Computed values

Formula & Space group & Theory & Imaginary part of the dielectric constant due to interband transitions at 3 eV & Imaginary part of the dielectric constant due to interband transitions at 5 eV \\
\hline
Pt$_2$Ge$_3$ (platinum germanide) & No. 194 & DFT-r2SCAN & 15 & 7.7 \\